Q: What does r²SCAN give for the (10-12) surface of Ti5Si3 (P63/mcm)?
A: The surface energy per unit area is 2.14 J/m^2.

Q: What does r²SCAN give for Al2SiB2 (P63cm)?
A: The rigidity modulus is 127 GPa and the modulus of elasticity is 291 GPa.

Q: What does r2SCAN+rVV10 give for CsRb3Cd4Cl12 (Im-3)?
A: The average volume per atom is 27.7 Å³/atom.

Task: estimate the r²SCAN result for ScZrN2 (P4/nmm).
Answer: average volume per atom 11.7 Å³/atom

Q: What does r²SCAN give for MgZr3C2N2 (I4/mmm)?
A: The theoretical density is 5.90 g/cc, the formation energy with respect to competing phases is 72 meV/atom, the cohesive energy (E_coh) is 6.69 eV per atom and the D(EF) is 0.05 per eV per atom.

Q: What does learned potential, on a structure that it relaxed and DFT didn't give for the (100) facet of Rh2FeGa (I4/mmm)?
A: The E_ads(O) from an ML potential on its own relaxed geometry without DFT relaxation is 0.36 eV.

Q: What does r²SCAN give for the (100) facet of Sc3ReC4 (Immm)?
A: The surface energy per unit area is 2.37 J/m^2.

Q: What does r²SCAN give for KTlIn6Ga4O16 (P2/m)?
A: The bulk modulus is 156 GPa.

Q: What does HSE give for CuGe7V8O32 (Cm)?
A: The theoretical density is 5.39 g/cc and the formation energy with respect to competing phases is 44 meV/atom.

Q: What does r²SCAN give for La2YO3TeI (P4/nmm)?
A: The theoretical density is 5.96 g/cc, the formation energy with respect to competing phases is 26 meV/atom and the cohesive energy (E_coh) is 6.18 eV per atom.

Q: What does r²SCAN give for Mo4Ga2C3 (P-6m2)?
A: The rigidity modulus is 141 GPa and the modulus of elasticity is 352 GPa.

Task: estimate the r2SCAN+rVV10 result for SbAs3O6 (P4332).
Answer: average volume per atom 16.3 Å³/atom

Q: What does r2SCAN+rVV10 give for Mo3SbSe5 (Cm)?
A: The average surface energy of the equilibrium crystal shape is 0.61 J/m^2, the percentage of total facet area from the dominant form in the equilibrium morphology is 61 %, the Wulff shape flatness is 3.38, the degree of elongation of the equilibrium particle shape is 1.02, the Wulff crystal sphericity is 0.72 and the E_form (5 nm NP) is -0.423 eV per atom.

Q: What does r²SCAN give for VOsIrZn (R-3m)?
A: The average volume per atom is 13.5 Å³/atom.

Q: What does GGA-PBEsol give for ReRuAlSi2 (I4mm)?
A: The theoretical density is 9.40 g/cc, the formation energy with respect to competing phases is -11 meV/atom and the D(EF) is 0.13 per eV per atom.

Q: What does r²SCAN give for the (110) facet of BaLaAlO4 (P212121)?
A: The surface energy per unit area is 1.17 J/m^2.

Task: estimate the GW (G0W0@r2SCAN) result for alpha-ZrMo2O8 (start: r²SCAN).
Answer: theoretical band gap Eg 5.18 eV

Task: estimate the r²SCAN result for ScV2O4 (I41/amd).
Answer: theoretical band gap Eg 0.00 eV

Task: estimate the r²SCAN result for LaIrPO (P4/nmm).
Answer: theoretical density 9.05 g/cc, formation energy with respect to competing phases -61 meV/atom, cohesive energy (E_coh) 6.50 eV per atom and D(EF) 0.26 per eV per atom

Task: estimate the RPBE result for the (100) facet of ThNi2P2 (P4/nmm).
Answer: H adsorption energy (RPBE) -0.63 eV, N adsorption energy (RPBE) -0.66 eV and RPBE adsorption energy difference E_ads(H) − E_ads(N) 0.03 eV

Q: What does r2SCAN+rVV10 give for InAlN2 (Pna21)?
A: The theoretical density is 5.58 g/cc, the formation energy with respect to competing phases is 10 meV/atom and the cohesive energy (E_coh) is 4.90 eV per atom.

Task: estimate the r²SCAN result for Cr11FeSi24 (C222).
Answer: rigidity modulus 166 GPa and modulus of elasticity 394 GPa

Task: estimate the HSE06 with spin-orbit coupling result for La2Bi4O8Te (P4/mmm).
Answer: minimum direct gap minus fundamental gap from HSE06 with spin-orbit coupling 0.90 eV and decrease in the HSE06 bandgap on including SOC 0.37 eV

Q: What does r2SCAN+rVV10 give for HfTa2O3(PO4)2F2 (Pc)?
A: The rigidity modulus is 54 GPa and the modulus of elasticity is 118 GPa.

Q: What does optB86b-vdW give for ZrSe2 (Fd-3m)?
A: The theoretical density is 5.39 g/cc, the formation energy with respect to competing phases is 12 meV/atom and the D(EF) is 0.02 per eV per atom.
Experimentally, ZrSe2 (hexagonal, P-3m1) has a density of 5.48 g/cm³.

Task: estimate the r²SCAN result for Zn2Rh3O8 (R-3m).
Answer: average volume per atom 11.3 Å³/atom

Q: What does r2SCAN+rVV10 give for RbTaW4S10 (Amm2)?
A: The theoretical density is 5.78 g/cc, the formation energy with respect to competing phases is -18 meV/atom and the cohesive energy (E_coh) is 5.66 eV per atom.

Task: estimate the r²SCAN result for the (110) facet of Ga2AlP3 (Cmc21).
Answer: surface energy per unit area 0.84 J/m^2

Q: What does HSE give for YB3C3 (Pm-3n)?
A: The theoretical min. direct gap is 2.30 eV, the theoretical energy gap including spin-orbit interaction is 1.02 eV, the theoretical density is 4.79 g/cc and the formation energy with respect to competing phases is 292 meV/atom.

Q: What does r²SCAN give for the (10-11) facet of Ni5Pt3 (R-3m)?
A: The r²SCAN adsorption energy E_ads of molecularly adsorbed H2O is -0.45 eV.

Q: What does r2SCANh give for PbPt35S36 (Pmm2)?
A: The theoretical energy gap including spin-orbit interaction is 1.08 eV, the theoretical density is 10.04 g/cc and the formation energy with respect to competing phases is 18 meV/atom.

Q: What does PBE0 give for Rb2HfO2(O2) (C2/c)?
A: The theoretical band gap Eg is 6.10 eV.